Simulation summary

harmonic transition-state theory on optB88-vdW//rev-vdW-DF2 run on dissociation step RhCl(CO)₂(ad) → RhCl(CO)(ad) + CO(ad) on Rh(211) precovered with 7.5 × 10¹⁴ CO/cm², in-plane cell area 1.07 nm² (remark: the same calculation in rev-vdW-DF2 missed its lab check on clean surfaces' barriers; the saddle has no imaginary mode on a rigid slab; the saddle is mainly another motion than the bond's breaking; may be too fast, as any rise to the separated fragments isn't counted) finished: log10 k_fwd (s⁻¹) at 200 °C = 11.1, log10 k_fwd (s⁻¹) at 300 °C = 11.3, log10 k_fwd (s⁻¹) at 400 °C = 11.5
HSE06 on r2SCAN geometries run on amorphous In-Zn oxide (In:Zn = 1:3), Zn atom (bonded to 4 O at 1.92 to 2.00 Å) (the lower in coupling of 2 such), defect-free, quenched sample 7 (remark: such values missed their lab check; a learned potential made the glass) finished: ⁶⁷Zn quadrupolar coupling constant C_Q = 16.8 MHz
CCSD(T) with measured sublimation enthalpies and rev-vdW-DF2's formation energy of the solid run on the reaction NiCp(NO)(g) + 2 Al(CH3)3(g) → NiAl(s) + Al(CH3)2Cp(g) + HCN(g) + CO(g) + 3/2 H2(g) + 2 CH4(g) finished: enthalpy of reaction at 298 K = -2.25 eV
rev-vdW-DF2 run on α-cristobalite SiO₂(101) with a single-silanol density of 4.9 nm⁻², band of the antisymmetric Si-C stretch of CH3 bonded to Si (mixed with the motion of the slab's own bonds; rock of CH3 bonded to Si; 2 modes per cell) at the reacting site before the step O-SiMe3* + MoO2Cl2 → O-MoO2Cl* + SiMe3Cl (earlier: SiMe3(NMe2) binds at O-H and loses NMe2 as HNMe2), in-plane cell area of 1.6 nm² finished: avg. bond length (stretching bonds) = 1.870 Å
DFT-r2SCAN run on Zn₂SnO₄ (dizinc stannate) (space group No. 91), Co interstitial defect finished: r_min(Co–O), charge state q = +1 = 2.09 Å
HSE06 on r2SCAN geometries run on amorphous In₂O₃, In atom (bonded to 6 O at 2.12 to 2.31 Å), pristine structure from quench run 7 (remark: such values missed their lab check, which had only other elements; a learned potential made the glass) finished: C_Q(¹¹⁵In) = 132 MHz
RPBE//rev-vdW-DF2 run on the reaction CH3CH2I* → CH3CHI* + H* on Mo(110) precovered with 10.7 F per nm², 1.12 nm² cell (remark: the layer has a lower arrangement that the search missed; the layer rearranges into a higher form than its reference, and a lower one may exist; any barrier to entering the layer is left out) finished: energy of the activated complex relative to the reactant in the gas phase = 1.56 eV
DFT-r2SCAN run on O vacancy capturing one H in amorphous In-W-O (In:W = 5:1), total charge +1, r(H–In)₁ = 1.90 Å, r(H–In)₂ = 1.93 Å, r(H···O) = 2.47 Å to the nearest O (remark: a learned potential made the glass; this method's wavenumbers just missed their lab check) finished: largest harmonic wavenumber of the hydrogen vibrations = 1440 cm-1, Q_B(H) = -0.46 e
HSE06 ΔSCF on r2SCAN+rVV10 geometries run on (0001)-oriented α-Al₂O₃ with its surface hydroxylated to 15.3 bridging OH per nm², N atom (in a molecule with no bond to the surface; bonded to 2 N; accepting an H bond from O) of intact adsorbed benzotriazole, surface concentration Γ = 0.73 nm⁻² (remark: its lab check passed, but had no case like this) finished: N 1s core ionization energy (relative to the vacuum level of the surface with no adsorbate, calibrated using one experimental peak) = 405.04 eV
HSE06 ΔSCF on r2SCAN+rVV10 geometries run on bare monoclinic HfO2(001), surface Hf atom (bonded to 6 O; 0.8 Å below the adsorbate-free surface's top heavy atom) beside intact adsorbed C2H4, coverage 0.95 per nm² (remark: its lab check passed, but had no case like this; the surface is metastable, as it has a lower form; a bond of the surface opens; less sure for a transition metal in a compound) finished: Hf 4f7/2 chemical shift referenced to the substrate's own Hf 4f7/2 line = 0.07 eV
rev-vdW-DF2 run on decomposition step of surface-bound cyclic C(CH₂O)CHCHCHCH to cyclic C(CH₂)CHCHCHCH plus adsorbed O on Pt(111) (remark: this method missed its lab check) finished: E_a from the adsorbed reactant = 0.89 eV
PBEsol ΔSCF on r2SCAN+rVV10 geometries run on bare InP(110), N atom (bonded to 2 C and Si, and to In of the surface) of intact adsorbed SiMe3(NMe2), coverage 0.68 per nm² (remark: its lab check passed, but had no case like this) finished: N 1s core ionization energy (relative to the vacuum level of the surface with no adsorbate, calibrated using one experimental peak) = 404.27 eV
PBEsol ΔSCF on r2SCAN+rVV10 geometries run on bare Cu(111) surface, F atom (bonded to C; one of 2 alike) of intact adsorbed CF2, surface concentration Γ = 1.14 nm⁻² (remark: not checked against measurements) finished: F 1s binding energy shift relative to F bonded to C in gas-phase CF₂ (work function of the adsorbate-free surface added) = -4.65 eV
PBEsol + Landauer transport run on substitutional Co on the Ru site at the Σ7(321)[1̄11] symmetric tilt grain boundary in CsCl-type RuAl, areal solute density 1.0 atoms/nm² (remark: the same calculation in r2SCAN missed its lab check on pure metals' clean boundaries; what a magnetic solute adds depends strongly on the functional; the functionals differ on the solute's moment; may not be converged; its magnetic state is unsure) finished: specific resistance, ↑ spin channel only = 1.92 fΩ m², specific resistance for spin-down electrons = 1.92 fΩ m²
RPBE//rev-vdW-DF2 run on Ni(tmeda)Cl2 adsorbed on Al-terminated Ni2Al3(10-11), tmeda: tetramethylethylenediamine (remark: the same calculation in rev-vdW-DF2 missed its lab check; may be bound too weakly, as this method favours another spin) finished: binding energy to the surface (negative if bound) = -3.09 eV, E_form (ref. Ni(s), CH₄(g), NH₃(g), HCl(g), H₂(g)) = 3.74 eV
DFT-HSE06 run on zinc blende SiGe (space group No. 216), Si-site Au, an ordered alloy, charge +1, spin 1, about C1 symmetry, nucleus: Si with 4 Ge at 2.39 to 2.40 Å, 3.96 Å from the atom with the most spin (remark: the ground state is unsure; the isotropic part lacks core polarization) finished: ²⁹Si principal hyperfine coupling constant (smallest in magnitude) = -1.67 MHz, ²⁹Si A-tensor principal component of second-largest magnitude = -1.82 MHz, silicon-29 hyperfine interaction along the principal axis of strongest coupling = -8.04 MHz
DFT-r2SCAN run on ZB gallium monoarsenide, vacant As site next to Ga-site Zn, charge +2, atom: As with 1 Zn at 2.38 Å and 3 Ga at 2.43 to 2.46 Å, 2.4 Å from the defect finished: net Bader charge on As in the ground state = -0.68 e, shift in the QTAIM atomic charge of As from its value in the defect-free crystal = -0.01 e
PBEsol on r2SCAN geometries run on TiSi (titanium monosilicide) (space group No. 62), In diffusing interstitially, axes b < c < a (remark: not checked against measurements) finished: diffusion barrier along [100] = 2.15 eV, E_m (3D) = 2.70 eV, formation energy of the highest transition state for In migration, referenced to bulk In = 7.84 eV, true interstitial energy above the ground-state configuration on a host lattice site = 1.75 eV, activation energy for migration as a true interstitial, with no stop on a host atom's site = 0.94 eV
DFT-HSE06 run on B1 magnesium monoxide, Mg-site Sc next to Mg-site B, charge -1, spin 1/2, about Cs symmetry, nucleus: Mg with 6 O at 2.01 to 2.40 Å and 1 B at 2.33 Å, 2.33 Å from the atom with the most spin, mean of 2 alike finished: ²⁵Mg nuclear quadrupole coupling constant = -2.58 MHz, asymmetry parameter of the electric-field-gradient (EFG) tensor = 0.67, ∫(ρ↑ − ρ↓) dV over the atom's Voronoi cell = 0.021 electrons, s-projected spin magnetization within the atom's PAW sphere = 0.002 electrons, local p-channel spin population (PAW-sphere projection) = 0.003 electrons, atomic d spin population ρ_d (PAW sphere) = 0.002 electrons
r2SCAN on HSE06 geometries run on HfZrO₄ (hafnium zirconate) (space group No. 7), Hf-site W next to O-site F, polar orthorhombic phase, Hf and Zr in alternate (001) planes, charge -1, spin 1, on the O site with 2 Hf and 1 Zr at a mean 2.11 Å, about C1 symmetry, nucleus: Zr with 7 O at 2.07 to 2.34 Å and 1 W at 2.81 Å, 2.81 Å from the atom with the most spin (remark: hardly checked against measurements for such a metal; the isotropic part lacks core polarization; in a test radical the isotropic part was over 25% off the all-electron value) finished: b(⁹¹Zr) (axial hf coupling, A∥ = a + 2b) = 1.28 MHz
r2SCAN+rVV10 run on short-circuited TiN(111)/Pca2_1-ZrO₂(001)/TiN(111) heterostructure with each electrode terminated by its Ti plane, 8 cation planes thick, rock-salt TiN strained to fit the film, abrupt single-domain model, polarization counted from cubic fluorite, with 1/2 H added for each outermost cation at its top interface, polarized away from the top interface, at the interface that the polarization points away from (remark: not checked against measurements) finished: maximum height of the film's O atoms above its outermost cation plane = 1.63 Å
DFT-PBEsol run on a-InGaZnO₄ (6.9 OH/nm²), band of the symmetric Mo-O stretch of O bonded to Mo (one mode per cell) at the reacting site after the step O-H* + MoO2Cl2 → O-MoO2Cl* + HCl, in-plane cell area of 1.2 nm² (remark: not checked against measurements; one small patch, and a learned potential made the glass; the product may have lower forms; rough, from few k-points) finished: I_IR per cell (in-plane, x + y) = 23 km/mol
harmonic transition-state theory on RPBE//rev-vdW-DF2 run on the reaction SiH4* → SiH3* + H* on Si-terminated tetragonal MoSi2(112) precovered with 9.7 F per nm², 1.24 nm² cell (remark: the surface itself rearranges; the barrier may be too high, as the path starts above the reactants' lowest state; the layer rearranges into a higher form than its reference, and a lower one may exist; may include a further rebuilding of the surface) finished: log10 k_b (s⁻¹ per site, unit coverages) at 300 °C = 3.9
DFT-HSE06 run on near-interfacial V_O with a neighboring 2 O → 2 N substitution in the a-SiO₂/a-InGaZnO₄ stack (model 2), within non-crystalline InGaZnO₄, 6.6 Å from interface no. 1 (remark: one site in one model; the glass itself may hold the carrier; involves a charge at which two N have bonded as N2 or its anion; the defect moves or rebonds away from this site; includes a wider rearrangement of the stack; an unsure charge correction; this method missed its lab check) finished: (+6/+2) charge transition level above the VBM of amorphous InGaZnO₄ = 2.50 eV